Simulation summary

Task: estimate the hybrid DFT (HSE06) result for As on N's site in beta-Si3N4 (P63/m) (charge -1, spin 1/2, on the N site with 3 Si at a mean 1.74 Å, about C1 symmetry, nucleus: N with 3 Si at 1.71 to 1.76 Å, 1.76 Å from the atom with the most spin) (remark: this charge is never the stable one).
Answer: smallest-magnitude principal value of the ¹⁴N hyperfine tensor 77.5 MHz, nitrogen-14 hyperfine interaction tensor eigenvalue with the middle absolute value 77.9 MHz, ¹⁴N hyperfine A-tensor eigenvalue with the largest absolute value 88.5 MHz and core polarisation term of the ¹⁴N isotropic HFCC -1.93 MHz

Task: estimate the hybrid DFT (HSE06) result for a pair made of a Sn substitutional on Ga and the Ga vacancy (Sn(Ga)–V(Ga)) in wurtzite GaN (P63mc) (charge -1, spin 1/2, about C1 symmetry, nucleus: N with 3 Ga at 1.92 to 1.93 Å, with the most spin).
Answer: smallest-magnitude principal value of the ¹⁴N hyperfine tensor -0.90 MHz, nitrogen-14 hyperfine interaction tensor eigenvalue with the middle absolute value -0.97 MHz, ¹⁴N hyperfine A-tensor eigenvalue with the largest absolute value 116 MHz and core polarisation term of the ¹⁴N isotropic HFCC -39.8 MHz

Q: What does hybrid DFT (HSE06) give for an oxygen–silicon divacancy (V(O)–V(Si)) in sinoite (Si2N2O) (charge -1, spin 1/2, about C1 symmetry, nucleus: N with 2 Si at 1.69 Å, with the most spin)?
A: The smallest-magnitude principal value of the ¹⁴N hyperfine tensor is 12.9 MHz, the nitrogen-14 hyperfine interaction tensor eigenvalue with the middle absolute value is 14.1 MHz, the ¹⁴N hyperfine A-tensor eigenvalue with the largest absolute value is 123 MHz and the core polarisation term of the ¹⁴N isotropic HFCC is -35.8 MHz.